Simulation summary

## otherwise H-passivated 4H-SiC(000-1) surface with bilayer-high steps, reaction PH3(g) → PH2* + H* (dissociative adsorption; PH2 goes to the Si atom and H to the C atom) at an atom of a step's edge and a top atom bonded to it (bare Si and bare C), 2.62 nm² cell
r²SCAN+rVV10 results
remark: this method missed its lab check on barriers
activation barrier (from the adsorbed state): 0.61 eV
transition-state energy (relative to the separated reactants): -0.22 eV
reverse barrier: 2.70 eV

## HfZrO4 [No. 4], point defect Si_{O}, an ordered alloy, on the 2a site with 2 Zr + 1 Hf + 1 O neighbours at a mean 2.21 Å
G₀W₀@r²SCAN + r²SCAN relaxation energies results
remark: the host's gap may be too narrow; not converged with the cell's size; not checked against measurements
transition level above valence band (0/-2): 4.68 eV

## C [Fd-3m], in uniaxial strain normal to (110), lateral lattice held
r²SCAN results
lowest phonon frequency (over a small supercell's wavevectors without the translations, negative if imaginary, at 12% tensile strain): 17.20 THz
lowest phonon frequency (over a small supercell's wavevectors without the translations, negative if imaginary, at 18% tensile strain): 13.17 THz

## In-Ga-Zn oxide (amorphous, 2:2:1 metal atomic ratio), O atom (bonded to 3 In and 1 Ga at 1.94 to 2.34 Å), defect-free, quenched sample 7
LAK on r²SCAN geometries results
remark: such values missed their lab check; a learned potential made the glass
quadrupole coupling C_Q of ¹⁷O: -2.50 MHz

## antipolar orthorhombic Pbca ZrO2 with an yttrium cation fraction of 6.25% and a compensating oxygen-vacancy concentration of 1.56% of O sites, clamped to the polar phase's (001) plane at -2% biaxial strain, in its own lowest orientation, one quasi-random Zr30Y2O63 cell
r²SCAN+rVV10 results
remark: not checked against measurements
theoretical band gap (counting any defect levels): 3.84 eV

## atomic hydrogen occupying a subsurface interstice of the stepped Mo(321) facet, 1.8 H atoms/nm², most stable site up to 2.15 Å deep
r²SCAN+rVV10 on rescaled rev-vdW-DF2 geometries results
remark: the same calculation in rev-vdW-DF2 missed its lab check on pure metals
absorption energy (H taken from gaseous ½ H2, negative if exothermic): 0.54 eV
energy relative to H on the surface: 1.42 eV

## reaction Ti(N(CH3)2)4* + H* → Ti(N(CH3)2)3* + HN(CH3)2* on Al-terminated Al3Ti(110)
harmonic transition-state theory on r²SCAN+rVV10//rev-vdW-DF2 results
remark: the same calculation in rev-vdW-DF2 missed its lab check on barriers; may include the slab's own magnetism; only an estimate, as no saddle converged
log10 of the forward rate constant in s⁻¹ (200 °C, per site at unit coverages): 3.5
log10 of the forward rate constant in s⁻¹ (300 °C, per site at unit coverages): 5.3
log10 of the forward rate constant in s⁻¹ (400 °C, per site at unit coverages): 6.6
log10 of the backward rate constant in s⁻¹ (300 °C, per site at unit coverages): -6.3

## low quartz (SiO2), Al_{Si}-C_{Si}, charge 0, spin 1/2, about C1 symmetry, nucleus: C with 3 O at 1.24 to 1.30 Å, part of the defect, 2.52 Å from the atom with the most spin
HSE06 results
principal ¹³C hyperfine value (smallest in size): -0.90 MHz
principal ¹³C hyperfine value (middle in size): -1.18 MHz
principal ¹³C hyperfine value (largest in size): 1.85 MHz
core-polarization part of the isotropic ¹³C hyperfine coupling: 0.06 MHz

## F-doped silicon oxide (SiOF) with 7 at.% F (amorphous Si36F8O68 model), reaction Si-O + HCl → Si-Cl + H-O of one molecule with one Si-O bond, at one 1.62 Å bond picked for a low transition state, with the attacked Si bonded to 4 O, and the leaving O to 2 Si at an angle of 131° to the bond, at the transition state
r²SCAN+rVV10 results
remark: the glass is a bond-switching model; leaves out any barrier to the bond's final parting; a higher saddle may lie on the way
Bader charge of the attacked Si: 3.23 e
Bader charge of the leaving O: -1.56 e
Bader charge of the molecule's Cl: -0.72 e
Bader charge of the transferred H: 0.68 e

## free-standing rs-MgO(100) (bulk space group Fm-3m, thickness of 6 cation layers), bare
PBEsol on r²SCAN+rVV10 geometries results
remark: not checked against measurements
surface energy (mean of both faces): 1.00 J/m2
energy relative to the bulk rock salt (Fm-3m) phase: 182.2 meV per cation
magnitude of the difference between its faces' vacuum levels: 0.01 eV

## reduced-density amorphous InGaZnO4 (ρ = 5.24 g cm⁻³), O atom (bonded to 2 Ga and 1 Zn; 3.78 Å from the defect) at interstitial H (charge -1; as a hydroxyl; nearest metals Ga at 2.5 Å, In at 2.6 Å, In at 2.9 Å, Ga at 2.9 Å and In at 3.0 Å)
LAK on r²SCAN geometries results
remark: such values missed their lab check; a learned potential made the glass; metals trap two of the electrons, and in HSE06 such forms are almost never as stable as charge +1; includes a lasting rearrangement of the glass
quadrupole coupling C_Q of ¹⁷O: 4.95 MHz

## clean (010) face of orthorhombic NiSi (Pnma, shortest axis b), Cl atom (bonded to Si of the surface; Cl-surface Si 2.18 Å) of reacted GeCl4 (split into Cl3Ge (on Ni and Si) and Cl (on Si)), coverage 0.89 per nm²
PBEsol ΔSCF on r²SCAN+rVV10 geometries results
remark: not checked against measurements; the thin slab distorts; the surface is metastable, as it has a lower form; other products may be lower
core-level Cl 2p3/2 binding-energy shift (relative to Cl bonded to Ge in gaseous GeCl4, after adding the adsorbate-free surface's work function): -2.72 eV

## bare monoclinic ZrO2(-111), C atom (bonded to 3 H and C; one of 2 alike) of intact adsorbed acetylacetone (enol), coverage 0.75 per nm²
r²SCAN ΔSCF on r²SCAN+rVV10 geometries results
remark: not checked against measurements; at best metastable, as a reacted form is lower
core-level C 1s binding-energy shift (relative to C bonded to 3 H and C in gaseous Hacac, 1.50 Å from its heavy neighbour): -1.05 eV
initial-state part of the C 1s shift (relative to C bonded to 3 H and C in gaseous Hacac, 1.50 Å from its heavy neighbour): 0.06 eV
final-state (screening) part of the C 1s shift (relative to C bonded to 3 H and C in gaseous Hacac, 1.50 Å from its heavy neighbour): -1.11 eV

## organosilicate glass (SiCOH) in porous form (methyl:Si = 2:3, cell formula Si27C18O45H54), reaction Si-CH3 + HCl → Si-Cl + CH4 of one molecule with one Si-CH3 bond, at one 1.83 Å bond picked as typical, with the attacked Si bonded to 3 O and 1 C, and the leaving C to 3 H and 1 Si at angles of 110°, 111° and 111° to the bond, with the molecule beside it, before it reacts
r²SCAN+rVV10 results
remark: the glass is a bond-switching model
distance from the attacked Si to the leaving C: 1.83 Å
distance from the attacked Si to the molecule's Cl: 6.19 Å
distance from the molecule's Cl to the transferred H: 1.30 Å
distance from the leaving C to the transferred H: 4.06 Å

## In-Ga-Zn oxide (amorphous, 2:1:1 metal atomic ratio), O atom (bonded to 2 In, 1 Ga and 1 Zn; 3.24 Å from the defect) at interstitial H (charge +1; as a hydroxyl; nearest metals Zn at 2.6 Å, In at 2.6 Å, In at 2.6 Å, Zn at 3.0 Å and Ga at 3.0 Å)
HSE06 on r²SCAN geometries results
remark: such values missed their lab check; a learned potential made the glass
quadrupole coupling C_Q of ¹⁷O: -3.92 MHz

## non-crystalline Si3N4 with 4.3 surface NH2 and 4.3 surface NH per square nanometer, MoO2Cl2 adsorbed on a full inhibitor layer of trichloro(propyl)silane (bound by Si(nPr)Cl3 + H* → SiC3H7Cl2* + HCl; 2.6 per nm²), less one molecule per cell,, 1.16 nm² cell
HSE06-D3(BJ)//r²SCAN+rVV10 results
remark: not checked against measurements; one patch of a glass that a learned potential made; the slab has a lower form
molecular adsorption energy (negative if bound): -0.71 eV

## TaP [No. 109], freestanding 2.28 nm thick membrane with (001) surface orientation, made, 16 atomic layers, unlike faces with the top one Ta-terminated, 300 K, current along the less conductive in-plane <100> axis
PBEsol + non-self-consistent spin-orbit coupling on rescaled r²SCAN geometries results
remark: not checked against measurements; functionals differ widely on its moments
ballistic conductance per width (Fermi level shifted by -0.2 eV): 11.2 G₀/nm
ballistic conductance per width (Fermi level shifted by -0.1 eV): 9.57 G₀/nm
ballistic conductance per width (Fermi level shifted by +0.1 eV): 7.08 G₀/nm
ballistic conductance per width (Fermi level shifted by +0.2 eV): 5.73 G₀/nm

## pair of neutral Li and Mg atoms in vacuum, lowest electronic state found, relative to the separate atoms
scalar-relativistic LDA results
remark: not checked against measurements
interaction energy (0.25 Å apart): 585.9 eV
interaction energy (0.3 Å apart): 411.4 eV
interaction energy (0.35 Å apart): 306.9 eV
interaction energy (0.4 Å apart): 236.2 eV
interaction energy (0.45 Å apart): 182.6 eV
interaction energy (0.5 Å apart): 140.9 eV

## Cl-terminated Si0.5Ge0.5(100)-(2×1) (one Cl per dimer atom), recoil ejection of SiCl from the surface, kick along the outward normal to the group SiCl as a whole, which has 1 Si-Si and 2 Si-Ge bonds to the surface and whose Si lies 2.05 Å below the highest atom, 1.22 nm² cell at 0 K, one trajectory after a recoil of 7.958 eV
r²SCAN molecular dynamics results
rise of the SiCl (at 125.78 fs): 3.52 Å
rise of the SiCl (at 156.07 fs): 4.02 Å
rise of the SiCl (at 190.86 fs): 4.53 Å

## otherwise H-passivated Si(001)-2×1 surface, reaction SiH2Cl2(g) → SiH2Cl* + Cl* (dissociative adsorption) at neighbouring atoms of two dimers in one row (bare Si and bare Si), 2.36 nm² cell
r²SCAN+rVV10 results
Si-Si distance at the transition state (a bond that the reaction forms): 3.17 Å
Cl-Si distance at the transition state (a bond that the reaction forms): 2.39 Å
Si-Cl distance at the transition state (a bond that the reaction breaks): 2.19 Å
lower bound on the transition state's imaginary frequency: 129 cm-1

## anatase TiO2 with 2 Y for Ti and 1 O vacancy in 16 formula units, lowest arrangement found, stress-free, space group Pm, the ideal anatase cell's axes a ≤ b, single domain at 0 K and fixed strain
LDA results
remark: the same calculation in r2SCAN+rVV10 missed its lab check; the anatase cell is probably only metastable; a very soft mode makes the permittivity uncertain along one axis; functionals disagree on whether it's polar; the cell is polar, so this may be a frozen ferroelectric's response
lowest principal static permittivity: 22.3
middle principal static permittivity: 44.4
highest principal static permittivity: 131

## gas-phase reaction MoOF4 + Si(NH2)(OSiH3)3 → MoO(NH2)F3 + SiF(OSiH3)3, second reactant: a molecular model of an amino group on oxide; surface modeled: silicon oxynitride
ωB97X-D3(BJ) results
reaction entropy at 298 K and 1 bar: 4.9 J/(mol K)
zero-point contribution to the reaction enthalpy: -0.7 kJ/mol

## Si3Ge (P-4m2) with P on 3.12% of the Ge sites (3.8×10²⁰ cm⁻³), ordered alloy, periodic array of neutral dopants, at the undoped r2SCAN lattice, no spin-orbit coupling
TASK on r²SCAN geometries results
remark: not checked against measurements; the sampled k-points may miss some valleys
Fermi level above the conduction band edge: 0.342 eV

## (10-14) NiCl2, reaction Ni* + 2 Cl* + 2 PF3(g) → Ni vacancy + NiCl2(PF3)2(g) at a top Ni atom (originally bonded to 5 Cl), 1.44 nm² cell
rev-vdW-DF2//r²SCAN+rVV10 results
remark: not checked against measurements
overall reaction energy per atom removed: 0.88 eV